First-principles data

When a sheet of InGaSSe (-0.5% biaxial strain in its plane) is calculated with LDA, the hole mass (harmonic mean over directions) is 0.266 m_e, the energy relative to the unstrained cell is 0.406 meV/atom and the mean in-plane stress, positive in tension is -0.439 N/m.
When yttrium orthochromite in #62 (spins ferromagnetic) is calculated with LAK, the calculated band gap is 2.40 eV.
We ran GGA-PBE on PbSi2C2Sn in P3m1 (remark: doubtful: it includes the strain energy of another functional's geometry) and found that its formation energy is 0.57 eV/atom.
We ran PBE+D3(BJ) on Sn3SSe5 in #146 (-1.5% biaxial strain in the (0001) plane) and found that its hole mass (harmonic mean over directions) is 0.452 m_e, its energy relative to the unstrained cell is 4.331 meV/atom and its mean in-plane stress, positive in tension is -1.875 GPa.
When AlGa2In3As6 in #115 (+2.4% uniaxial strain along [100]) is calculated with GGA-PBEsol, the volume is 25.7 Å³/atom.
When ordered PbS0.5Se0.5 in #129 (at 1.5 GPa) is calculated with rVV10, the volume is 28.2 Å³/atom.
We ran SevenNet-l3i5 (machine-learned potential) on Fe3Pd2 in P4/mmm and found that its elastic constant C44 is 59.02 GPa, its Poisson's ratio (Hill average) is 0.383, its longitudinal speed of sound in a polycrystal is 5.300 km/s, its transverse speed of sound in a polycrystal is 2.307 km/s and its elastic Debye temperature is 325.8 K.
When ZnMg7Se6Te2 in #38 is calculated with PBE0@PBE, the calculated band gap is 3.27 eV.